Computed values

PbCdSeTe (11-20) surface [R3m, rhombohedral], 8.7 Å thick film by HSE06@PBE => electron affinity χ 3.24 eV
LiCr3O8 [Pnnm, orthorhombic], neutral vacant oxygen site (site 1 of 3), simulation box of 48 atoms by r2SCAN meta-GGA (remark: not the ground state) => total spin moment m_s of the cell 14 μ_B, largest local magnetic moment (spin contribution) 2.292 μ_B
MoFePt2 [P4/mmm, tetragonal] by MACE-MPA-0 (machine-learned potential) => formation energy -0.28 eV atom⁻¹
wulfenite (PbMoO4), (001) facet, 12.3 Å thick film by r2SCAN+rVV10 => specific surface energy 0.47 J/m²
Al3InGa2P3As3 [Cm, monoclinic] by DFT-LDA => calculated largest gap near E_F 1.282 eV, calculated electronic gap between occupied and empty levels 1.282 eV
RbO3Cl [R3m, rhombohedral], neutral vacant oxygen site, supercell size: 35 atoms, reference: pure elements by PBEsol+D3(BJ) (remark: doubtful: it includes the strain energy of another functional's geometry) => E_f 1.08 eV
NbTi3C4 [Pmmm, orthorhombic], boron substitutional on carbon (site 2 of 3), doped with 25% boron by DFT (PBEsol) => average DOS within approximately ±0.4 eV of the Fermi level 0.193 states/eV per atom
CdAlInTe4 [I-4, tetragonal] by DFT (PBE) => elastic stiffness c12 17.00 GPa, elastic stiffness c13 16.72 GPa, elastic stiffness c33 35.73 GPa, elastic stiffness c44 18.34 GPa, isotropic Poisson ratio (VRH) 0.244, polycrystalline longitudinal elastic wave velocity v_l 2.843 km s⁻¹